First-principles data

reactant complex of the gas-phase insertion Ti(N(CH3)2)2Cl2 + SiF2 → Ti(N(CH3)2)2(SiClF2)Cl, multiplicity = 1
functional: ωB97X-D3(BJ)
distance between the Ti and Cl atoms whose bond is broken in the reaction: 2.38 angstrom
Mayer bond order (MBO) of the Ti–Cl bond cleaved during the reaction: 0.69
titanium–silicon distance for the bond that the reaction forms: 3.38 angstrom
Ti–Si Mayer BO (bond made in the reaction): 0.04
silicon–chlorine distance for the bond that the reaction forms: 2.49 angstrom
Si–Cl Mayer BO (bond made in the reaction): 0.46